La8P3NTe4 (No. 166), neutral tellurium interstitial (Te_{i}), 32-atom cell | r2SCAN+SOC | electronic DOS in a window of about ±0.4 eV centered on the Fermi energy 0.308 states/eV per atom
Ta5Mo3 (I4mm), Zr substituting for Ta (site 1 of 4), 1 in 20 | HSE | electronic DOS in a window of about ±0.4 eV centered on the Fermi energy 0.765 states/eV per atom
Be17Ta2 (No. 166), neutral vacancy on the beryllium sublattice (V_{Be}) (12-fold site), 38-atom cell | HSE | electronic DOS in a window of about ±0.4 eV centered on the Fermi energy 0.157 states/eV per atom
Mg3Y3PdCuGa (P-6) | r²SCAN | electronic DOS in a window of about ±0.4 eV centered on the Fermi energy 0.676 states/eV per atom
Pt3Pd4Au (C2/m), neutral Pd vacancy (next to 3 Au, 4 Pd and 5 Pt), 32-atom cell | TM | electronic DOS in a window of about ±0.4 eV centered on the Fermi energy 1.457 states/eV per atom
LaScAl4 (No. 12) | HSE | electronic DOS in a window of about ±0.4 eV centered on the Fermi energy 0.452 states/eV per atom
Cu3Au-type MnPt3, gallium substituting for manganese (Ga_{Mn}), 1 in 8 | LDA | electronic DOS in a window of about ±0.4 eV centered on the Fermi energy 0.798 states/eV per atom | spin polarization around the Fermi energy 36.77 % | total magnetic moment per cell 28.58 Bohr magnetons | largest atomic spin magnetic moment 3.631 Bohr magnetons
Hf5Ru3 (P4/mmm), Pd substituting for Ru (site 1 of 2), 1 in 12 | r²SCAN | electronic DOS in a window of about ±0.4 eV centered on the Fermi energy 0.668 states/eV per atom
Zr4CO (No. 30), neutral vacancy on the carbon sublattice (V_{C}), 24-atom cell | r2SCAN+D3(BJ) | electronic DOS in a window of about ±0.4 eV centered on the Fermi energy 0.662 states/eV per atom
Fe3GaGe2 (No. 191), neutral vacancy on the iron sublattice (V_{Fe}), 36-atom cell | r²SCAN | electronic DOS in a window of about ±0.4 eV centered on the Fermi energy 0.459 states/eV per atom | spin polarization around the Fermi energy -25.14 % | total magnetic moment per cell 34.64 Bohr magnetons | largest atomic spin magnetic moment 2.376 Bohr magnetons
Hf2Pd (No. 227), neutral palladium interstitial (Pd_{i}), 24-atom cell | SOGGA | electronic DOS in a window of about ±0.4 eV centered on the Fermi energy 1.008 states/eV per atom
Fe2Pd5Au (No. 55), neutral palladium-on-iron antisite (Pd_{Fe}), 32-atom cell | r²SCAN | electronic DOS in a window of about ±0.4 eV centered on the Fermi energy 0.704 states/eV per atom | spin polarization around the Fermi energy -47.08 % | total magnetic moment per cell 30.25 Bohr magnetons | largest atomic spin magnetic moment 3.507 Bohr magnetons